compound, symmetry, system, functional, initial biaxial modulus [GPa]
Ru, Fm-3m, "in biaxial tension in (110), equal strains in the plane, free along its normal", r²SCAN, 707